Within r²SCAN+rVV10, the reaction Si-O + H2O → Si-OH + H-O of one molecule with one Si-O bond in amorphous Si44O66 cell representing SiOₓ at x = 1.5 (for one 1.64 Å bond between the attacked Si (bound to 3 O, 1 Si) and the leaving O (bound to 2 Si, bond angle 141°), selected for a low-energy transition state) (remark: the glass is a bond-switching model) is found to have a zero-point correction to the energy of the molecule beside the bond before it reacts (relative to the free gas and the empty glass) of 0.08 eV, a zero-point correction to the transition-state energy (relative to the free gas and the empty glass) of 0.00 eV and a zero-point correction to the reaction energy (from the free gas and the empty glass) of 0.11 eV.
The reaction Si-N + H2O → Si-OH + H-N of one molecule with one Si-N bond in a-SiBCN (8 at.% H, Si28B24N54C8H10 supercell) (single site selected for low ETS, d(Si–N) = 1.86 Å, attacked Si bonded to 3 N + 1 C, leaving N to 3 Si, ∠Si–N–Si = 107° and 119° from this bond) was studied in r²SCAN+rVV10 (remark: the glass is a bond-switching model; this glass's gap and easiest reactions may be those of defects), where its zero-point correction to the energy of the molecule beside the bond before it reacts (relative to the free gas and the empty glass) equals 0.11 eV, its zero-point correction to the transition-state energy (relative to the free gas and the empty glass) equals 0.00 eV and its zero-point correction to the reaction energy (from the free gas and the empty glass) equals 0.13 eV.
Within r²SCAN+rVV10, the reaction Si-O + H2 → Si-H + H-O of one molecule with one Si-O bond in amorphous phosphosilicate with a 1:8 phosphorus-to-silicon atom ratio (represented by Si32P4O74) (attack on the Si of an SiO4 unit at one 1.63 Å bond chosen for a low saddle point, leaving O shared by 2 Si with a bridging angle of 127°) (remark: the glass is a bond-switching model) is found to have a zero-point correction to the energy of the molecule beside the bond before it reacts (relative to the free gas and the empty glass) of 0.04 eV, a zero-point correction to the transition-state energy (relative to the free gas and the empty glass) of 0.11 eV and a zero-point correction to the reaction energy (from the free gas and the empty glass) of 0.24 eV.
The reaction Si-O + H2O → Si-OH + H-O of one molecule with one Si-O bond in a-CaMgSi2O6 (one representative site: d(Si–O) = 1.62 Å, attacked Si neighbors 4 O, leaving O neighbors 1 Si + 2 Ca, ∠Si–O–X = 94°, 108° from this bond) was studied in r²SCAN+rVV10 (remark: a learned potential made the glass; other bonds change too), where its zero-point correction to the energy of the molecule beside the bond before it reacts (relative to the free gas and the empty glass) equals 0.14 eV and its zero-point correction to the reaction energy (from the free gas and the empty glass) equals 0.10 eV.
Within r²SCAN+rVV10, the reaction Si-O + H2O → Si-OH + H-O of one molecule with one Si-O bond in amorphous HfSiO4 (at one 1.59 Å bond picked for a low transition state, with the attacked Si bonded to 4 O, and the leaving O to 1 Si and 1 Hf at an angle of 117° to the bond) (remark: a learned potential made the glass; other bonds change too) is found to have a zero-point correction to the energy of the molecule beside the bond before it reacts (relative to the free gas and the empty glass) of 0.12 eV.
The reaction Hf-N + H2O → Hf-OH + H-N of one molecule with one Hf-N bond in a-Hf2Si2O5N2 (one typical 2.08 Å bond, attacked Hf coordination: 5 O + 2 N, leaving N coordination: 1 Si + 2 Hf, angles to the bond at that N: 106°, 122°) was studied in r²SCAN+rVV10 (remark: a learned potential made the glass; other bonds change too), where its zero-point correction to the energy of the molecule beside the bond before it reacts (relative to the free gas and the empty glass) equals 0.08 eV.
Within r²SCAN+rVV10, the reaction Al-O + H2S → Al-SH + H-O of one molecule with one Al-O bond in a-Al2O3 (one bond chosen as representative, 1.75 Å long, coordination 4 O at the attacked Al and 3 Al at the leaving O, angles to the bond at that O 123° and 132°) (remark: a learned potential made the glass; other bonds change too) is found to have a zero-point correction to the energy of the molecule beside the bond before it reacts (relative to the free gas and the empty glass) of 0.16 eV.
The reaction Si-O + NH3 → Si-NH2 + H-O of one molecule with one Si-O bond in amorphous SiO2 of ordinary density, built by bond switching (at one 1.64 Å bond picked for a low product, with the attacked Si bonded to 4 O, and the leaving O to 2 Si at an angle of 143° to the bond) was studied in r²SCAN+rVV10 (remark: the glass is a bond-switching model), where its zero-point correction to the energy of the molecule beside the bond before it reacts (relative to the free gas and the empty glass) equals 0.05 eV and its zero-point correction to the reaction energy (from the free gas and the empty glass) equals 0.10 eV.
The reaction Si-O + H2O → Si-OH + H-O of one molecule with one Si-O bond in a-Y2Si2O7 (one representative site: d(Si–O) = 1.64 Å, attacked Si neighbors 4 O, leaving O neighbors 1 Si + 2 Y, ∠Si–O–X = 97°, 124° from this bond) was studied in r²SCAN+rVV10 (remark: a learned potential made the glass; other bonds change too), where its zero-point correction to the energy of the molecule beside the bond before it reacts (relative to the free gas and the empty glass) equals 0.14 eV and its zero-point correction to the reaction energy (from the free gas and the empty glass) equals 0.11 eV.
The reaction Si-CH3 + HBr → Si-Br + CH4 of one molecule with one Si-CH3 bond in amorphous SiCN:H dielectric whose H atomic fraction is 39% (represented by Si36N22C28H54) (at one 1.87 Å Si–C linkage selected for a low-energy final state, target Si bonded to 2 N and 2 C, leaving C to 3 H and 1 Si, with Si–C–X angles of 110°, 111° and 113°) was studied in r²SCAN+rVV10 (remark: the glass is a bond-switching model), where its zero-point correction to the energy of the molecule beside the bond before it reacts (relative to the free gas and the empty glass) equals 0.05 eV, its zero-point correction to the transition-state energy (relative to the free gas and the empty glass) equals 0.02 eV and its zero-point correction to the reaction energy (from the free gas and the empty glass, with the by-product removed to the gas) equals 0.09 eV.
The reaction Si-CH3 + H2O → Si-OH + CH4 of one molecule with one Si-CH3 bond in Si30C10O55H30 supercell representing OSG (SiCOH) with 1 terminal methyl per 3 Si (at one 1.83 Å bond picked as typical, with the attacked Si bonded to O at 1.61, O at 1.62, O at 1.64 and C at 1.83 Å, and the leaving C to 3 H and 1 Si at angles of 110°, 111° and 112° to the bond) was studied in r²SCAN+rVV10 (remark: the glass is a bond-switching model), where its zero-point correction to the energy of the molecule beside the bond before it reacts (relative to the free gas and the empty glass) equals 0.09 eV, its zero-point correction to the transition-state energy (relative to the free gas and the empty glass) equals -0.04 eV and its zero-point correction to the reaction energy (from the free gas and the empty glass, with the by-product removed to the gas) equals 0.02 eV.
Within r²SCAN+rVV10, the reaction Sr-O + H2O → Sr-OH + H-O of one molecule with one Sr-O bond in amorphous SrTiO3 (at one 2.59 Å bond picked as typical, with the attacked Sr bonded to 7 O, and the leaving O to 1 Ti and 3 Sr at angles of 89°, 97° and 110° to the bond) (remark: a learned potential made the glass; other bonds change too) is found to have a zero-point correction to the energy of the molecule beside the bond before it reacts (relative to the free gas and the empty glass) of 0.13 eV.
The reaction Si-Si + H2O → Si-OH + H-Si of one molecule with one Si-Si bond in a-Si:H supercell of composition H12Si108 (hydrogen atomic fraction 10%) (at one 2.43 Å bond picked for a low transition state and for a low product, with the attacked Si bonded to 4 Si, and the leaving Si to 4 Si at angles of 62°, 91° and 119° to the bond) was studied in r²SCAN+rVV10 (remark: a learned potential made the glass; some cells of the glass have a lower form), where its zero-point correction to the energy of the molecule beside the bond before it reacts (relative to the free gas and the empty glass) equals 0.04 eV and its zero-point correction to the reaction energy (from the free gas and the empty glass) equals 0.00 eV.
Within r²SCAN+rVV10, the reaction C=C + HF → C(F)-CH of one molecule with one C=C bond in a-C:H with a hydrogen content of 36 at.% (simulation cell C96H54) (at one 1.37 Å bond picked for a low product, with the attacked C bonded to 1 H and 2 C, and the double bond's other C to 3 C at angles of 108° and 127° to the bond) (remark: the glass is a bond-switching model) is found to have a zero-point correction to the energy of the molecule beside the bond before it reacts (relative to the free gas and the empty glass) of 0.05 eV, a zero-point correction to the transition-state energy (relative to the free gas and the empty glass) of -0.07 eV and a zero-point correction to the reaction energy (from the free gas and the empty glass) of 0.17 eV.
Within r²SCAN+rVV10, the reaction Ti-O + NH3 → Ti-NH2 + H-O of one molecule with one Ti-O bond in a-TiO2 (one bond chosen as representative, 1.92 Å long, coordination 6 O at the attacked Ti and 3 Ti at the leaving O, angles to the bond at that O 97° and 155°) (remark: a learned potential made the glass; other bonds change too) is found to have a zero-point correction to the energy of the molecule beside the bond before it reacts (relative to the free gas and the empty glass) of 0.19 eV.
The reaction Si-O + HCl → Si-Cl + H-O of one molecule with one Si-O bond in SiCO glass without hydrogen (carbon content 9 at.%, represented by Si42C10O64) (for one representative 1.63 Å Si–O bond, attacked Si coordinated by 4 O, leaving O by 2 Si, Si–O–Si angle 134°) was studied in r²SCAN+rVV10 (remark: the glass is a bond-switching model), where its zero-point correction to the energy of the molecule beside the bond before it reacts (relative to the free gas and the empty glass) equals 0.09 eV.
Within r²SCAN+rVV10, the reaction Si-CH3 + H2O → Si-OH + CH4 of one molecule with one Si-CH3 bond in organosilicate glass (SiCOH) in porous form (methyl:Si = 2:3, cell formula Si27C18O45H54) (at one 1.84 Å Si–C linkage selected for a low-energy final state, target Si bonded to 3 O and 1 C, leaving C to 3 H and 1 Si, with Si–C–X angles of 110°, 111° and 111°) (remark: the glass is a bond-switching model) is found to have a zero-point correction to the energy of the molecule beside the bond before it reacts (relative to the free gas and the empty glass) of 0.09 eV, a zero-point correction to the transition-state energy (relative to the free gas and the empty glass) of -0.01 eV and a zero-point correction to the reaction energy (from the free gas and the empty glass, with the by-product removed to the gas) of 0.04 eV.
Within r²SCAN+rVV10, the reaction Si-O + HF → Si-F + H-O of one molecule with one Si-O bond in amorphous SiOₓ with x = 1.75 (modelled as Si40O70) (at one 1.62 Å bond picked as typical, with the attacked Si bonded to 4 O, and the leaving O to 2 Si at an angle of 125° to the bond) (remark: the glass is a bond-switching model) is found to have a zero-point correction to the energy of the molecule beside the bond before it reacts (relative to the free gas and the empty glass) of 0.07 eV.
The reaction Si-C + NH3 → Si-NH2 + H-C of one molecule with one Si-C bond in amorphous SiCN:H dielectric whose H atomic fraction is 21% (represented by Si46N32C26H28) (at one 1.92 Å bond picked for a low transition state, with the attacked Si bonded to 1 H, 1 N and 2 C, and the leaving C to 1 H and 3 Si at angles of 97°, 112° and 133° to the bond) was studied in r²SCAN+rVV10 (remark: the glass is a bond-switching model; this glass's gap and easiest reactions may be those of defects), where its zero-point correction to the energy of the molecule beside the bond before it reacts (relative to the free gas and the empty glass) equals 0.16 eV, its zero-point correction to the transition-state energy (relative to the free gas and the empty glass) equals 0.12 eV and its zero-point correction to the reaction energy (from the free gas and the empty glass) equals 0.11 eV.
Within r²SCAN+rVV10, the reaction Si-N + NH3 → Si-NH2 + H-N of one molecule with one Si-N bond in a-Si4O5N2 (one bond chosen as representative, 1.71 Å long, coordination 4 N at the attacked Si and 3 Si at the leaving N, angles to the bond at that N 113° and 129°) (remark: a learned potential made the glass; other bonds change too) is found to have a zero-point correction to the energy of the molecule beside the bond before it reacts (relative to the free gas and the empty glass) of 0.19 eV.
Within r²SCAN+rVV10, the reaction P-O + H2O → P-OH + H-O of one molecule with one P-O bond in borophosphosilicate glass with three B and two P to 14 Si (modelled as Si28B6P4O75) (at one 1.56 Å bond picked as typical, with the attacked P bonded to 4 O, and the leaving O to 1 P and 1 Si at an angle of 151° to the bond) (remark: the glass is a bond-switching model; other bonds change too) is found to have a zero-point correction to the energy of the molecule beside the bond before it reacts (relative to the free gas and the empty glass) of 0.14 eV.
The reaction Si-O + H2 → Si-H + H-O of one molecule with one Si-O bond in amorphous SiO2 with one OH group to six Si (modelled as Si36O75H6) (at one 1.64 Å bond picked for a low transition state, with the attacked Si bonded to 4 O, and the leaving O to 2 Si at an angle of 120° to the bond) was studied in r²SCAN+rVV10 (remark: the glass is a bond-switching model), where its zero-point correction to the energy of the molecule beside the bond before it reacts (relative to the free gas and the empty glass) equals 0.05 eV, its zero-point correction to the transition-state energy (relative to the free gas and the empty glass) equals 0.11 eV and its zero-point correction to the reaction energy (from the free gas and the empty glass) equals 0.24 eV.
Within r²SCAN+rVV10, the reaction Si-N + NH3 → Si-NH2 + H-N of one molecule with one Si-N bond in a-Si3N4 (attack on the Si of an SiN4 unit at one 1.8 Å bond chosen for a low saddle point, leaving N shared by 3 Si at 114° and 115° to that bond) (remark: a learned potential made the glass; other bonds change too) is found to have a zero-point correction to the energy of the molecule beside the bond before it reacts (relative to the free gas and the empty glass) of 0.13 eV.
The reaction Si-C + NH3 → Si-NH2 + H-C of one molecule with one Si-C bond in organosilicate glass (SiCOH) with CH2 as a quarter of its bridges (modelled as Si32C16O48H32) (at one 1.88 Å bond picked for a low transition state, with the attacked Si bonded to 1 O and 3 C, and the leaving C to 2 H and 2 Si at angles of 103°, 112° and 120° to the bond) was studied in r²SCAN+rVV10 (remark: the glass is a bond-switching model), where its zero-point correction to the energy of the molecule beside the bond before it reacts (relative to the free gas and the empty glass) equals 0.14 eV, its zero-point correction to the transition-state energy (relative to the free gas and the empty glass) equals 0.03 eV and its zero-point correction to the reaction energy (from the free gas and the empty glass) equals 0.08 eV.